| crystal | space group | system | theory | remark | γ_surf [J/m^2] |
|---|---|---|---|---|---|
| La2CuSi | R3m | (11-20) surface, 8.4 Å film | HISS | doubtful: it includes the strain energy of another functional's geometry | 0.96 |
| (100) orthorhombic Rb2PtTe2 surface | Immm, no. 71 | 4.0 Å thick layer | BEEF-vdW | doubtful: it includes the strain energy of another functional's geometry | 0.45 |
| (001) ullmannite-type IrSbSe surface | - | 6.2 Å thick layer | SevenNet-l3i5 (machine-learned potential) | - | 0.76 |
| Ca3Pd2Au | P4/mmm | (110) surface, 4.9 Å film | r²SCAN | - | 0.70 |
| Cd4MnS4Se | I-4 | (100) surface, 13.8 Å film | MACE-MPA-0 (machine-learned potential) | - | 0.64 |
| (010) monoclinic YWO4 surface | C2/c, no. 15 | 16.4 Å thick layer | r²SCAN | - | 0.84 |
| (001) cubic AgS2 surface | Pa-3, no. 205 | 6.1 Å thick layer | r²SCAN | - | 0.32 |
| TaNb2W2Mo | Amm2 | (010) surface, 9.0 Å film | SevenNet-0 (machine-learned potential) | - | 2.69 |
| (100) MoSi2-type Au2Al surface | - | 6.7 Å thick layer | GGA-PBEsol | - | 1.42 |
| (100) rutile germanium dioxide surface | P4_2/mnm, no. 136 | 8.9 Å thick layer | MACE-MPA-0 (machine-learned potential) | - | 0.90 |
| (100) tetragonal NiCu2Al surface | I-4m2, no. 119 | 7.2 Å thick layer | MACE-MPA-0 (machine-learned potential) | - | 1.68 |
| (100) tetragonal Ti2TaNi2Al5 surface | P4/mbm, no. 127 | 8.6 Å thick layer | HSE12s | doubtful: it includes the strain energy of another functional's geometry | 1.62 |
| (110) tetragonal Mn8Si surface | I4/mmm, no. 139 | 5.2 Å thick layer | GGA-PBEsol | doubtful | 3.58 |
| Ga4NP2As | Cm | (010) surface, 5.6 Å film | DFT-LDA | doubtful: it includes the strain energy of another functional's geometry | 0.93 |
| (11-20) hexagonal BaPtZn surface | P-6m2, no. 187 | 13.2 Å thick layer | HISS | doubtful: it includes the strain energy of another functional's geometry | 0.67 |
| (110) tetragonal AgCuAl3 surface | I4mm, no. 107 | 4.0 Å thick layer | EAM (force field) | - | 1.19 |
| PuCoC2 | Amm2 | (010) surface, 9.0 Å film | GGA-PBEsol | doubtful | 2.55 |
| (11-20) trigonal Hf2TaC2N surface | P3m1, no. 156 | 6.4 Å thick layer | optB88-vdW | doubtful: it includes the strain energy of another functional's geometry | 3.48 |
| pyrite-type GeN2 | Pa-3 | (001) surface, 7.0 Å film | MACE-MPA-0+D3(BJ) (machine-learned potential) | - | 1.26 |
| (101) tetragonal Cr2Fe5 surface | I4/mmm, no. 139 | 8.4 Å thick layer | MEAM (force field) | - | 2.48 |
| (110) monoclinic Rb2Cd2SSe2 surface | C2/m, no. 12 | 4.1 Å thick layer | PET-OMAD-S+D3(BJ) (machine-learned potential) | - | 0.50 |
| (110) tetragonal TaRu3Al2 surface | P4/mmm, no. 123 | 8.7 Å thick layer | mBEEF | doubtful: it includes the strain energy of another functional's geometry | 2.63 |
| (0001) hexagonal gadolinium oxide surface | P-3m1, no. 164 | 5.8 Å thick layer | rigid-ion Morse (force field) | - | 0.55 |
| Zr2N2O | I4/mmm | (100) surface, 10.0 Å film | SevenNet-l3i5 (machine-learned potential) | - | 0.89 |
| (100) monoclinic PtIn5 surface | P2_1/m, no. 11 | 4.2 Å thick layer | r2SCAN+SOC | doubtful: it includes the strain energy of another functional's geometry | 0.63 |
| (101) tetragonal Cu2PSe4 surface | I-42m, no. 121 | 9.7 Å thick layer | r2SCAN+SOC | doubtful: it includes the strain energy of another functional's geometry | 0.26 |
| (100) orthorhombic HfPt2Cu surface | Pmmn, no. 59 | 9.1 Å thick layer | DFT-LDA | doubtful: it includes the strain energy of another functional's geometry | 2.36 |
| (001) orthorhombic HfNb2Ge surface | Cmcm, no. 63 | 4.1 Å thick layer | HSE | doubtful: it includes the strain energy of another functional's geometry | 2.37 |
| (100) tetragonal SrMgIn3 surface | I-4m2, no. 119 | 9.3 Å thick layer | HISS | doubtful: it includes the strain energy of another functional's geometry | 0.75 |
| Sc7Co2Se2 | Imm2 | (010) surface, 6.9 Å film | DFT-LDA | doubtful: it includes the strain energy of another functional's geometry | 1.95 |
| (100) tetragonal SrHfIr2Al surface | I-4m2, no. 119 | 8.5 Å thick layer | HSE | doubtful: it includes the strain energy of another functional's geometry | 1.39 |
| (100) tetragonal FePd8 surface | I4/mmm, no. 139 | 8.2 Å thick layer | MEAM (force field) | - | 1.81 |